{"formula": "Ti7B10C2", "sg": "R-3m", "xc": "DFT-r2SCAN", "volume per atom [A^3/atom]": 8.9}